crystal, space group, method, result
lanthanum tin bismuth telluride (La4SnBi2Te), I-4m2, r2SCAN+rVV10, 5s-projected electron count per Te site in the occupied bands 1.6; occupied Te 5s band centre relative to EF -11.65 eV; 5p-projected electron count per Te site in the occupied bands 4.4; occupied Te 5p band centre relative to EF -3.40 eV
In2BP3O12, P6_3/m, r2SCAN, 3p-projected electron count per P site in the occupied bands 1.1; occupied P 3p band centre relative to the VBM -4.94 eV; 2p-projected electron count per O site in the occupied bands 5.0; occupied O 2p band centre relative to the VBM -2.63 eV
La8FeGa2 intermetallic, C2/m, r2SCAN, 4s-projected electron count per Ga site in the occupied bands 1.2; occupied Ga 4s band centre relative to EF -5.88 eV; 4p-projected electron count per Ga site in the occupied bands 2.1; occupied Ga 4p band centre relative to EF -1.40 eV
NiPt2 intermetallic, I4/mmm, r2SCAN, 3d-projected electron count per Ni site in the occupied bands 8.7; occupied Ni 3d band centre relative to EF -2.31 eV; 5d-projected electron count per Pt site in the occupied bands 9.0; occupied Pt 5d band centre relative to EF -3.48 eV